Compound  Symmetry  System  Method  Remark  Result
PdNi7  P4/mmm  -  MS-PBEl  -  density of states N(E) averaged over approximately E_F ± 0.4 eV 1.143 states/eV per atom; spin polarization P close to the Fermi level -70.59 %; highest spin moment of any atom 0.810 μB
tetragonal Hf5Rh4Zn  P4/mmm, no. 123  -  DFT (PBEsol)  -  density of states N(E) averaged over approximately E_F ± 0.4 eV 0.736 states/eV per atom
beta-Hg  -  neutral H_i, 32-atom cell  DFT (r2SCAN)  doubtful: it relaxed to a cell whose proportions differ from the given one's by over 8%  density of states N(E) averaged over approximately E_F ± 0.4 eV 0.162 states/eV per atom
HfZrCS  P-3m1  Se substituting for S, 1 in 8  SG4  -  density of states N(E) averaged over approximately E_F ± 0.4 eV 0.217 states/eV per atom
rhombohedral Nb3Ti5C8  R3m, no. 160  B_C (site 2 of 8), 12.5% B  DFT (r2SCAN)  -  density of states N(E) averaged over approximately E_F ± 0.4 eV 0.242 states/eV per atom
orthorhombic Zr3Ti4As4  Immm, no. 71  -  r²SCAN+D3(BJ)  -  density of states N(E) averaged over approximately E_F ± 0.4 eV 0.597 states/eV per atom
cubic YGa3  Pm-3m, no. 221  -  DFT (PBEsol)  doubtful  density of states N(E) averaged over approximately E_F ± 0.4 eV 0.348 states/eV per atom
Y2FeAl6  Fm-3m  -  DFT-LDA  doubtful  density of states N(E) averaged over approximately E_F ± 0.4 eV 0.564 states/eV per atom; highest spin moment of any atom 0.000 μB
Ti2GaC MAX phase  -  vanadium-on-gallium substitution, 25% V  hybrid DFT (HSE06)  -  density of states N(E) averaged over approximately E_F ± 0.4 eV 0.363 states/eV per atom
tetragonal YNbAsO  P4/nmm, no. 129  -  r²SCAN+rVV10  -  density of states N(E) averaged over approximately E_F ± 0.4 eV 0.410 states/eV per atom
hexagonal LaY2In6  P6/mmm, no. 191  neutral V_Y, 27-atom cell  mBEEF  -  density of states N(E) averaged over approximately E_F ± 0.4 eV 0.539 states/eV per atom
tetragonal MgZrGa2  P4/mmm, no. 123  Si_Ga, 1 in 16  r²SCAN+SOC  -  density of states N(E) averaged over approximately E_F ± 0.4 eV 0.317 states/eV per atom